Computed values

formula  space group  case  method  remark  surface energy [J/m2]
hexagonal RhCo  P-6m2, hexagonal  (11-20) facet, 7.9 Å film  DFT-r2SCAN  doubtful: it includes the strain energy of another functional's geometry  2.32
orthorhombic SnSiO4  Cmmm, orthorhombic  (010) facet, 9.8 Å film  DFT-r2SCAN  -  1.52
NbZrCN  P4/mmm  (110) surface, 9.0 Å film  DFT-PBEsol  -  1.65
Ag3O4  P21/c  (010) surface, 13.9 Å film  DFT-PBE  -  0.90